1. CoCu in P-6m2: PET-OMat-S (machine-learned potential) frequency of the lowest Γ-point optical mode (negative values denote imaginary frequencies) 110.9 1/cm
2. VSn2S6 in P-3m1, uniaxial strain ∥ [0001]: +1.5%: rev-vdW-DF2 net magnetic moment μ 0.11 μB/atom
3. ordered PbZr0.5Ti0.5O3 in R3m: RPBE energy per atom referenced to the Pmm2 structure 15.24 meV per atom
4. BaAl2SnO6 in P4/mmm: SevenNet-l3i5 (machine-learned potential) frequency of the lowest Γ-point optical mode (negative values denote imaginary frequencies) -216.1 1/cm
5. Pb4SnSe4Te in R3m, under biaxial strain of -1.5% in the (0001) plane: rev-vdW-DF2 unit cell dimension a 4.325 angstrom, length of lattice vector c 54.62 angstrom, D_calc 7.832 g/cm^3, average nearest-neighbor distance ⟨d_NN⟩ 3.065 angstrom, min. Pb–1NN distance 3.066 angstrom, distance from lead to the furthest atom in its first coordination sphere 3.218 angstrom
6. ordered Ge0.75Si0.25 in P3m1: Tersoff (force field) (remark: without LO-TO splitting) maximum zone-center phonon frequency (no LO-TO splitting) 429 1/cm
7. ordered Ge0.2Si0.8C in R3m, (0001) in-plane biaxial strain of +3%, no out-of-plane cell relaxation: PBE calculated minimum direct energy gap 3.023 eV
8. hcp Sc in P63/mmc: PBEsol ρ_0λ within the basal plane 13.58 10⁻¹⁶ Ω m², ρλ product along [001] 5.103 10⁻¹⁶ Ω m²